First-principles data

Q: What does r2SCAN give for monoclinic YAgGe₂S₄ (P2/m, #10)?
A: The reciprocal of the direction-averaged inverse hole effective mass is 0.265 m_0.

Q: What does r2SCAN+SOC give for TaMnFeSn (F-43m)?
A: The reciprocal of the direction-averaged inverse hole effective mass is 0.488 m_0.